With r2SCAN, we obtain for the (010) surface of Cu17S8 in P2 a γ<sub>surf</sub> of 0.35 J/m2.
Calculations on the Ag<sub>3</sub>O (0001) surface in P-31m with r2SCAN yield a γ<sub>surf</sub> of 0.95 J/m2.
With r2SCAN, we obtain for the Ba<sub>2</sub>ZrTaO<sub>6</sub> (100) surface in Fm-3m a γ<sub>surf</sub> of 1.23 J/m2.
Calculations on the (01-15) surface of InSbSe in P3m1 with r2SCAN+rVV10 (remark: may be polar) yield a γ<sub>surf</sub> of 0.57 J/m2.
Calculations on the Sr<sub>3</sub>Al<sub>2</sub>N<sub>4</sub> (101) surface in Pnna with r2SCAN+rVV10 yield a γ<sub>surf</sub> of 1.30 J/m2.
Calculations on the (001) surface of ScHf8TiN12 in P2/m with r2SCAN yield a γ<sub>surf</sub> of 1.51 J/m2.
Calculations on the Ag<sub>8</sub>NbP<sub>7</sub>N<sub>16</sub> (101) surface in C2 with r2SCAN (remark: may be polar) yield a γ<sub>surf</sub> of 1.44 J/m2.
Calculations on the Cu<sub>6</sub>Mg<sub>3</sub>As<sub>4</sub>S<sub>12</sub> (10-11) surface in R3 with r2SCAN (remark: may be polar) yield a γ<sub>surf</sub> of 0.48 J/m2.
With r2SCAN, we obtain for the In<sub>5</sub>Al<sub>7</sub>S<sub>18</sub> (01-1) surface in P1 a γ<sub>surf</sub> of 0.50 J/m2.
With r2SCAN, we obtain for the Hf<sub>11</sub>Au<sub>6</sub>N<sub>6</sub> (010) surface in Cmcm a γ<sub>surf</sub> of 1.39 J/m2.
Calculations on the (102) surface of MgAl4SiAs6 in P-421m with r2SCAN yield a γ<sub>surf</sub> of 1.04 J/m2.
With r2SCAN, we obtain for the Ta<sub>4</sub>Rh<sub>9</sub>Pt<sub>7</sub> (102) surface in Pm a γ<sub>surf</sub> of 2.31 J/m2.